Calculated properties

F6NiPd(11-20) [R-3, #148], t_film = 12.3 Å by DFT-PBEsol -> largest atomic spin magnetic moment 1.557 Bohr magnetons
Janus SSeSn [P3m1, #156], two-dimensional structure, N = 2 layers by DFT (LDA) (remark: doubtful) -> CBM depth below vacuum 5.84 eV
SeTe7Zn8 [P3m1, #156], neutral missing Te atom (site 1 of 7), supercell of 48 atoms by DFT-HSE06 -> calculated maximum gap around the Fermi energy 1.595 eV, calculated energy gap between occupied and unoccupied states 1.595 eV
TiS3 [P21/m], Al substituting for S (site 2 of 3), 1 in 24 by r2SCAN+D3(BJ) (remark: doubtful) -> net spin magnetization integrated over the cell 0.983 Bohr magnetons, largest atomic spin magnetic moment 0.267 Bohr magnetons
TiPd12Sn3 [P4/mmm], Ga substituting for Sn (site 2 of 2), 1 in 6 by r2SCAN+D3(BJ)+SOC -> DOS near EF (about ±0.4 eV) 0.339 states/eV per atom
Sc4IrNi2 [R-3m], neutral Sc vacancy (7-fold site), 28-atom cell by r2SCAN+SOC -> DOS near EF (about ±0.4 eV) 0.584 states/eV per atom
Cs2MgSn [Cmcm, #63] by DFT-HSE06 -> volume per atom 48.4 Å^3/atom
Cd2Hg2Zn4SeS7 [Pm] by DFT-HSE06 -> calculated VBM–CBM gap 1.80 eV
NbPd(100) [C2/m, #12], t_film = 18.1 Å by MS1 -> DOS near EF (about ±0.2 eV) 0.807 states/eV per atom
K2NaGaAs2, (010) film, about 7 Å thick, with Cs for the outermost K by DFT-PBEsol -> calculated lowest direct bandgap 0.657 eV
AlSbTi4 [C2/m, #12] by DFT-r2SCAN -> DOS near EF (about ±0.2 eV) 0.821 states/eV per atom
S6Sc5(010) [C2/m, #12], t_film = 16.3 Å by vdW-DF3-opt2 -> DOS near EF (about ±0.2 eV) 0.484 states/eV per atom
MgSn2Sb2 [Cmc21], (100) surface, 9.5 Å film by DFT (LDA) -> DOS near EF (about ±0.2 eV) 0.263 states/eV per atom
HfSeTe, neutral missing Hf atom (next to 4 Se and 2 Te) in a sheet, supercell of 27 atoms by DFT-PBEsol -> DOS near EF (about ±0.4 eV) 0.139 states/eV per atom
D019 SnTi3(10-11) [P6_3/mmc, #194], t_film = 10.3 Å by DFT-PBEsol -> DOS near EF (about ±0.2 eV) 1.353 states/eV per atom
MoS5Te3W3 [Pm, #6] by TM -> calculated energy gap between occupied and unoccupied states 0.056 eV
Al2Ga3N8Sc3 [Cmm2, #35], neutral missing Ga atom (site 2 of 2), supercell of 32 atoms by DD-r2SCANH -> calculated energy gap between occupied and unoccupied states 1.357 eV, net spin magnetization integrated over the cell 3 Bohr magnetons, largest atomic spin magnetic moment 0.716 Bohr magnetons
Ba4PbSn3O12 [Im-3m] by DFT-HSE06 -> calculated energy gap between occupied and unoccupied states 1.587 eV
GaGeNaS4 [I-4, #82], Al substitutional on Ge, 1 of 4 replaced by CAM-B3LYP -> calculated energy gap between occupied and unoccupied states 0.000 eV, net spin magnetization integrated over the cell 1 Bohr magnetons, largest atomic spin magnetic moment 0.162 Bohr magnetons
Ta2Ti3Pt3 [Cmmm] by LAK (remark: doubtful: it includes the strain energy of another functional's geometry) -> formation enthalpy -0.62 eV atom⁻¹
t-HfO2, Rh substitutional on Hf, 1 of 8 replaced by mTASK (remark: doubtful) -> calculated maximum gap around the Fermi energy 1.615 eV [experiment: undoped HfO2 (phase not stated): band gap 5.8 eV]
AlGeNi [F-43m, #216], Co substitutional on Ni, 1 of 8 replaced by DFT-r2SCAN -> DOS near EF (about ±0.4 eV) 0.369 states/eV per atom
SrCu, (11-20) film, about 8 Å thick, with Ag for the outermost Cu by DFT-r2SCAN -> work function Φ 2.99 eV
Ga2LaRu2 [I4/mmm, #139], Pd substitutional on Ru, 1 of 10 replaced by DFT-PBEsol -> ΔE_sub -1.55 eV
CHfSZr [P-6m2, #187], neutral native C interstitial, 32-atom host supercell, chemical potentials taken from the elemental phases by r2SCAN+SOC -> ΔEf 2.97 eV
Ga11Ti4Zn [P4mm, #99], Nb substitutional on Ti (site 3 of 4), 25% Nb doping by TASK -> DOS near EF (about ±0.4 eV) 0.249 states/eV per atom
Co3Cu2 [Cm] by DFT-r2SCAN -> DOS near EF (about ±0.4 eV) 0.749 states/eV per atom, spin polarisation of the electronic states near the Fermi level -63.59 %, largest atomic spin magnetic moment 1.959 Bohr magnetons
Cu3Ir2Mo3 [R32, #155], neutral missing Cu atom, 32-atom host supercell, chemical potentials taken from the elemental phases by DFT-r2SCAN -> ΔEf 0.82 eV
Ge2LaNi(110) [Pnma, #62], t_film = 9.0 Å by PET-OMat-S (machine-learned potential) -> γ_surf 0.97 J m-2
CuYZn [P-62m, #189] by DFT-HSE06 -> calculated VBM–CBM gap 0.00 eV
AgCl2F4Te [I4/mmm, #139] by DFT-HSE06 (remark: doubtful: it includes the strain energy of another functional's geometry) -> formation enthalpy -1.34 eV atom⁻¹
AlCa3Mg2, (110)-cut slab, approx. thickness 11 Å, Sr instead of the outermost Ca by DFT-r2SCAN -> work function Φ 2.64 eV